Within rev-vdW-DF2//r2SCAN+rVV10, the reaction Sc* + 3 F* + 2 CH4(g) → Sc vacancy + ScF(CH3)2(g) + 2 HF(g) at a top Sc atom (originally bonded to 6 F) on ScF$_3$(100) surface at a six-coordinate site (surface unit cell of 1.62 nm²) (remark: r2SCAN+rVV10 missed its lab check on which materials etch; includes a rearrangement of the surface; the vacancy's form may be peculiar to r2SCAN+rVV10) is found to have an overall energy of reaction per atom etched of 9.63 eV.
Within r2SCAN+rVV10, the reaction Hf* + 4 F* + 3 CH3COOH(g) → Hf vacancy + HfF(CH3COO)3(g) + 3 HF(g) at a top Hf atom (originally bonded to already come out onto the surface, 6.3 Å from its site, and has 6 F) on fluorinated ($\bar{1}$11) facet of m-HfO$_2$ carrying 18.3 F per square nanometre (1.31 nm² supercell with the surface rebuilt) (remark: this method missed its lab check on which materials etch; the surface has many rebuilt forms, and lower ones may exist; the surface is metastable, as it has a lower form) is found to have an overall energy of reaction per atom etched of 2.94 eV.
Within r2SCAN+rVV10, the reaction Ga* + 3 F* + 2 SiCl4(g) → Ga vacancy + GaFCl2(g) + 2 SiFCl3(g) at a top Ga atom (originally bonded to 5 F) on amorphous form of GaF$_3$ (surface unit cell of 1.39 nm²) (remark: this method missed its lab check on which materials etch; one site of one small amorphous model) is found to have an overall energy of reaction per atom etched of 1.22 eV.
The reaction Al* + 3 F* + 2 Sn(acac)2(g) → Al vacancy + AlF(acac)2(g) + 2 SnF(acac)(g) at a top Al atom (originally bonded to 3 F and 3 O) on fluorinated α-Al$_2$O$_3$(0001), θ(F) = 10.2 nm⁻² (1.37 nm² supercell with the surface rebuilt) was studied in HSE06-D3(BJ)//r2SCAN+rVV10 (remark: r2SCAN+rVV10 missed its lab check on which materials etch; the starting site has a lower form; the surface has many rebuilt forms, and lower ones may exist), where its overall energy of reaction per atom etched equals 2.98 eV.
The reaction La* + 3 F* + 3 HCl(g) → La vacancy + LaCl3(g) + 3 HF(g) at a top La atom (originally bonded to 9 F) on LaF3(0001) (1.33 nm² cell) was studied in rev-vdW-DF2//r2SCAN+rVV10 (remark: r2SCAN+rVV10 missed its lab check on which materials etch), where its overall energy of reaction per atom etched equals 5.66 eV.
The reaction Sr* + 2 F* + Al(CH3)3(g) → Sr vacancy + SrF(CH3)(g) + AlF(CH3)2(g) at a top Sr atom (originally bonded to 7 F) on (111) facet of SrF$_2$ (surface unit cell of 1.29 nm²) was studied in HSE06-D3(BJ)//r2SCAN+rVV10 (remark: r2SCAN+rVV10 missed its lab check on which materials etch), where its overall energy of reaction per atom etched equals 7.28 eV.
The reaction Zn* + 2 F* + CF3COOH(g) → Zn vacancy + ZnF(CF3COO)(g) + HF(g) at a top Zn atom (originally bonded to 4 F and 1 O) on fluorinated wurtzite ZnO(10-10), with 11.9 F per nm² (1.34 nm² cell) was studied in RPBE//r2SCAN+rVV10 (remark: r2SCAN+rVV10 missed its lab check on which materials etch; the surface is metastable, as it has a lower form), where its overall energy of reaction per atom etched equals 1.42 eV.
Within HSE06-D3(BJ)//r2SCAN+rVV10, the etch reaction MgCl2(s) + 2 CH3OH(g) → Mg(OCH3)2(g) + 2 HCl(g) of MgCl$_2$ bulk (R-3m) (remark: only r2SCAN+rVV10 has a lab check's verdict) is found to have an overall energy of reaction per atom etched of 4.61 eV.
Within r2SCAN+rVV10, the etch reaction ZnF2(s) + HI(g) → ZnFI(g) + HF(g) of bulk ZnF2 (P42/mnm) is found to have an overall energy of reaction per atom etched of 1.91 eV.
The reaction Al* + 3 F* + 3 CH4(g) → Al vacancy + Al(CH3)3(g) + 3 HF(g) at a top Al atom (originally bonded to 5 F) on α-AlF3(11-20) (1.39 nm² cell) was studied in ωB97M-V//r2SCAN+rVV10 (remark: r2SCAN+rVV10 missed its lab check on which materials etch), where its overall energy of reaction per atom etched equals 9.84 eV.
The etch reaction HfF4(s) + 2 Hhfac(g) → HfF2(hfac)2(g) + 2 HF(g) of bulk HfF4 (C2/c) was studied in HSE06-D3(BJ)//r2SCAN+rVV10 (remark: only r2SCAN+rVV10 has a lab check's verdict), where its overall energy of reaction per atom etched equals 1.94 eV.
Within r2SCAN+rVV10, the reaction Sn* + 4 F* + 2 CH4(g) → Sn vacancy + SnF2(CH3)2(g) + 2 HF(g) at a top Sn atom (originally bonded to 5 O and 1 F) on fluorinated rutile SnO2(110), with 9.3 F per nm² (1.29 nm² cell) (remark: this method missed its lab check on which materials etch; sensitive to the slab's thickness) is found to have an overall energy of reaction per atom etched of 7.04 eV.
The reaction Mg* + 2 F* + 2 PMe3(g) → Mg vacancy + MgF2(PMe3)2(g) at a top Mg atom (originally bonded to 5 F) on (110) facet of MgF$_2$ (surface unit cell of 1.58 nm²) was studied in ωB97M-V//r2SCAN+rVV10 (remark: not checked against measurements), where its overall energy of reaction per atom etched equals 4.16 eV.
Within rev-vdW-DF2//r2SCAN+rVV10, the etch reaction InF3(s) + 3 Hacac(g) → In(acac)3(g) + 3 HF(g) of bulk InF3 (R-3c) (remark: only r2SCAN+rVV10 has a lab check's verdict) is found to have an overall energy of reaction per atom etched of 1.67 eV.
Within r2SCAN+rVV10, the reaction Mg* + 2 CH3OH(g) → Mg vacancy holding 2 H + Mg(OCH3)2(g) at a top Mg atom (originally bonded to 5 O) on bare MgO(100) (1.41 nm² cell) (remark: this method missed its lab check on which materials etch) is found to have an overall energy of reaction per atom etched of 2.83 eV.
The etch reaction ZnCl2(s) + 2 CO(g) → ZnCl2(CO)2(g) of ZnCl$_2$ bulk (Pna21) was studied in HSE06-D3(BJ)//r2SCAN+rVV10 (remark: only r2SCAN+rVV10 has a lab check's verdict), where its overall energy of reaction per atom etched equals 1.23 eV.